First-principles data

With r2SCAN+rVV10//rev-vdW-DF2, we obtain for an adlayer of RhCp on Rh(111) (supercell area of 1.57 nm²) (remark: not checked against measurements; lies above a mixture of thinner and denser layers in rev-vdW-DF2; the slab's lower magnetic state isn't used) an average formation energy per adsorbate at a coverage of 1.3 nm⁻², relative to bulk Rh and gas-phase CH4 and H2 of 5.65 eV and an average formation energy per adsorbate at a coverage of 5.1 nm⁻², relative to bulk Rh and gas-phase CH4 and H2 of 6.31 eV. Calculations on atomic C adlayer on Si-terminated NbSi2(10-12) (supercell area of 1.53 nm²) with rev-vdW-DF2 (remark: not checked against measurements) yield an average formation energy per adsorbed species at 0.7 per square nanometre, relative to CH4 and H2 in the gas phase of 1.77 eV. Calculations on an adlayer of atomic F on Al-terminated Al3Ti(110) (1.4 nm² cell) with optB88-vdW//rev-vdW-DF2 (remark: not checked against measurements) yield a mean energy of formation per adsorbate from F2(g) at 0.7 per nm² of -4.29 eV. Calculations on the (CH3)3CN adlayer on the Si-terminated Mo5Si3(110) surface (supercell area of 1.68 nm²) with rev-vdW-DF2 (remark: not checked against measurements) yield an average formation energy per adsorbate at a coverage of 4.2 nm⁻², relative to gas-phase CH4, NH3 and H2 of 2.19 eV. With optB88-vdW//rev-vdW-DF2, we obtain for an adlayer of CHC on Ru(10-11) (0.93 nm² cell) an average formation energy per adsorbed species at 1.1 per square nanometre, relative to CH4 and H2 in the gas phase of 1.66 eV, an average formation energy per adsorbed species at 2.2 per square nanometre, relative to CH4 and H2 in the gas phase of 1.63 eV, an average formation energy per adsorbed species at 3.2 per square nanometre, relative to CH4 and H2 in the gas phase of 1.65 eV, an average formation energy per adsorbed species at 4.3 per square nanometre, relative to CH4 and H2 in the gas phase of 1.77 eV, an average formation energy per adsorbed species at 5.4 per square nanometre, relative to CH4 and H2 in the gas phase of 1.88 eV and an average formation energy per adsorbed species at 6.5 per square nanometre, relative to CH4 and H2 in the gas phase of 2.00 eV. Calculations on atomic Ta adlayer on Si-terminated TaSi2(10-12) (supercell area of 1.53 nm²) with rev-vdW-DF2 (remark: not checked against measurements; the surface itself rearranges; lies above a mixture of thinner and denser layers in rev-vdW-DF2; may be far too high, as forms that rebuild the surface were set aside) yield a mean formation energy per adsorbate under Ta-rich conditions (μ_Ta of the bulk solid) at 5.9 nm⁻² of 0.40 eV, a mean formation energy per adsorbate under Ta-rich conditions (μ_Ta of the bulk solid) at 9.8 nm⁻² of 0.59 eV and a mean formation energy per adsorbate under Ta-rich conditions (μ_Ta of the bulk solid) at 15.7 nm⁻² of 0.38 eV. With optB88-vdW//rev-vdW-DF2, we obtain for adsorbed CH3O on the (321) surface of molybdenum (supercell area of 1.11 nm²) an average formation energy per adsorbate at a coverage of 0.9 nm⁻², relative to gas-phase CH4, H2O and H2 of -0.92 eV, an average formation energy per adsorbate at a coverage of 3.6 nm⁻², relative to gas-phase CH4, H2O and H2 of -0.91 eV, an average formation energy per adsorbate at a coverage of 5.4 nm⁻², relative to gas-phase CH4, H2O and H2 of -0.87 eV, an average formation energy per adsorbate at a coverage of 8.1 nm⁻², relative to gas-phase CH4, H2O and H2 of -0.67 eV, an average formation energy per adsorbate at a coverage of 9.0 nm⁻², relative to gas-phase CH4, H2O and H2 of -0.56 eV and an average formation energy per adsorbate at a coverage of 10.8 nm⁻², relative to gas-phase CH4, H2O and H2 of -0.29 eV. With rev-vdW-DF2, we obtain for an adlayer of (CH3)3CN on Si-terminated tetragonal WSi2(112) (1.66 nm² cell) (remark: not checked against measurements; lies above a mixture of thinner and denser layers in rev-vdW-DF2) an average formation energy per adsorbate at a coverage of 3.0 nm⁻², relative to gas-phase CH4, NH3 and H2 of 2.10 eV.